DFT results

1. Ca3AlO (Pm-3m, no. 221): LDA cell volume per atom 21.0 A^3/atom
2. Fe6SiSn2 (P-62m, no. 189): PET-OMat-S (machine-learned potential) E_form 0.03 eV per atom
3. BaLaPd2As2 (P-3m1), neutral O interstitial, 24-atom cell: BEEF-vdW density of states within about 0.4 eV of the Fermi energy 0.320 states/eV per atom
4. SrMg2Pt (R3m): PBEsol lowest ω_opt(Γ) (< 0 if imaginary) 75.96 cm-1
5. Co2FeSi (Fm-3m), Ir substituting for Co, 1 in 16: LDA density of states within about 0.4 eV of the Fermi energy 1.232 states/eV per atom, spin polarization near EF -65.02 %, total magnetization of the cell 39.11 μB, largest local magnetic moment (spin contribution) 2.591 μB
6. LaAg3Zn2(10-10) surface (P63/mmc, no. 194), thickness t = 7.9 Å: vdW-DF-C09 calculated electronic band gap 0.00 eV
7. NiTeS2 (R-3m): MACE-MPA-0 (machine-learned potential) bulk modulus B 65 GPa
8. Zr5Si3 (Fmmm, no. 69), Ge on the Si site (9-fold site), 1 in every 12 substituted: LDA density of states within about 0.4 eV of the Fermi energy 0.960 states/eV per atom